Computed values

gaseous TaCl3Br, name: bromotrichlorotantalum by binary-encounter-Bethe (BEB) theory on G0W0 levels//ωB97X-D3(BJ) (remark: not checked against measurements) => peak total electron-impact ionization cross section 19.0 Å², electron energy at the peak of the ionization cross section 66 eV
gaseous SnMeBr3, name: tribromo(methyl)tin by binary-encounter-Bethe (BEB) theory on G0W0 levels//ωB97X-D3(BJ) (remark: this method missed its lab check) => peak total electron-impact ionization cross section 19.6 Å²
gaseous FeBr2(CO)2, name: dibromodicarbonyliron by binary-encounter-Bethe (BEB) theory on G0W0 levels//ωB97X-D3(BJ) (remark: not checked against measurements) => peak total electron-impact ionization cross section 17.3 Å², electron energy at the peak of the ionization cross section 78 eV
gaseous GaClI2, name: chlorodiiodogallium by binary-encounter-Bethe (BEB) theory on G0W0 levels//ωB97X-D3(BJ) (remark: this method missed its lab check) => peak total electron-impact ionization cross section 16.6 Å²
gaseous GaMe2(Me-amd), name: (N,N'-dimethylacetamidinato)dimethylgallium by binary-encounter-Bethe (BEB) theory on Hartree-Fock orbitals with an ωB97M-V threshold (remark: this method missed its lab check) => peak total electron-impact ionization cross section 22.9 Å²
gaseous InFBr, name: bromofluoroindium by binary-encounter-Bethe (BEB) theory on G0W0 levels//ωB97X-D3(BJ) (remark: this method missed its lab check) => peak total electron-impact ionization cross section 9.43 Å²
gaseous IrH(PF3)3, name: hydridotris(trifluorophosphine)iridium by binary-encounter-Bethe (BEB) theory on G0W0 levels//ωB97X-D3(BJ) (remark: not checked against measurements) => peak total electron-impact ionization cross section 24.4 Å², electron energy at the peak of the ionization cross section 98 eV
gaseous GeF(NH2)2, name: diamidofluorogermanium by binary-encounter-Bethe (BEB) theory on Hartree-Fock orbitals with an ωB97M-V threshold (remark: this method missed its lab check) => peak total electron-impact ionization cross section 8.69 Å²
gaseous RuI3, name: ruthenium triiodide by binary-encounter-Bethe (BEB) theory on G0W0 levels//ωB97X-D3(BJ) (remark: not checked against measurements) => peak total electron-impact ionization cross section 22.3 Å², electron energy at the peak of the ionization cross section 57 eV
gaseous MoO2Cl, name: chlorodioxomolybdenum by binary-encounter-Bethe (BEB) theory on G0W0 levels//ωB97X-D3(BJ) (remark: not checked against measurements) => peak total electron-impact ionization cross section 10.6 Å², electron energy at the peak of the ionization cross section 84 eV
gaseous B(AsH3), name: (arsine)boron by binary-encounter-Bethe (BEB) theory on Hartree-Fock orbitals with an ωB97M-V threshold (remark: this method missed its lab check) => peak total electron-impact ionization cross section 8.10 Å²
gaseous AlHI, name: hydridoiodoaluminium by binary-encounter-Bethe (BEB) theory on Hartree-Fock orbitals with an ωB97M-V threshold (remark: this method missed its lab check) => peak total electron-impact ionization cross section 9.49 Å²
gaseous Mo(OAc)2, name: bis(acetato)molybdenum by binary-encounter-Bethe (BEB) theory on G0W0 levels//ωB97X-D3(BJ) (remark: not checked against measurements) => peak total electron-impact ionization cross section 21.5 Å², electron energy at the peak of the ionization cross section 84 eV
gaseous GeH2(vinyl), name: dihydrido(vinyl)germanium by binary-encounter-Bethe (BEB) theory on G0W0 levels//ωB97X-D3(BJ) (remark: this method missed its lab check) => peak total electron-impact ionization cross section 9.95 Å²
gaseous CuCp(OH), name: (cyclopentadienyl)(hydroxo)copper by binary-encounter-Bethe (BEB) theory on G0W0 levels//ωB97X-D3(BJ) (remark: not checked against measurements) => peak total electron-impact ionization cross section 16.6 Å², electron energy at the peak of the ionization cross section 89 eV
gaseous IrCp(CO)(PH3), name: carbonyl(cyclopentadienyl)(phosphine)iridium by binary-encounter-Bethe (BEB) theory on G0W0 levels//ωB97X-D3(BJ) (remark: not checked against measurements) => peak total electron-impact ionization cross section 28.1 Å², electron energy at the peak of the ionization cross section 70 eV
gaseous MgH(OH), name: hydrido(hydroxo)magnesium by binary-encounter-Bethe (BEB) theory on G0W0 levels//ωB97X-D3(BJ) (remark: this method missed its lab check) => peak total electron-impact ionization cross section 5.50 Å²
gaseous P(NCO)3, name: tris(isocyanato)phosphine by binary-encounter-Bethe (BEB) theory on Hartree-Fock orbitals with an ωB97M-V threshold (remark: this method missed its lab check) => peak total electron-impact ionization cross section 14.0 Å²
gaseous ClNO2, name: nitryl chloride by binary-encounter-Bethe (BEB) theory on Hartree-Fock orbitals with an ωB97M-V threshold (remark: this method missed its lab check) => peak total electron-impact ionization cross section 6.60 Å²
gaseous CrO2(OEt)2, name: diethoxodioxochromium by binary-encounter-Bethe (BEB) theory on G0W0 levels//ωB97X-D3(BJ) (remark: not checked against measurements) => peak total electron-impact ionization cross section 21.1 Å², electron energy at the peak of the ionization cross section 87 eV
gaseous GaMe2(CF3), name: dimethyl(trifluoromethyl)gallium by binary-encounter-Bethe (BEB) theory on G0W0 levels//ωB97X-D3(BJ) (remark: this method missed its lab check) => peak total electron-impact ionization cross section 14.2 Å²
gaseous Ge(dmae)2, name: bis(2-dimethylaminoethoxo)germanium by binary-encounter-Bethe (BEB) theory on G0W0 levels//ωB97X-D3(BJ) (remark: this method missed its lab check) => peak total electron-impact ionization cross section 36.6 Å²
gaseous Cu(acac)(thf), name: (acetylacetonato)(tetrahydrofuran)copper by binary-encounter-Bethe (BEB) theory on Hartree-Fock orbitals with an ωB97M-V threshold (remark: not checked against measurements; its ionization threshold is unsure) => peak total electron-impact ionization cross section 28.1 Å², electron energy at the peak of the ionization cross section 88 eV
gaseous Sn(tBu)(NMe2)2, name: (tert-butyl)bis(dimethylamido)tin by binary-encounter-Bethe (BEB) theory on G0W0 levels//ωB97X-D3(BJ) (remark: this method missed its lab check) => peak total electron-impact ionization cross section 34.6 Å²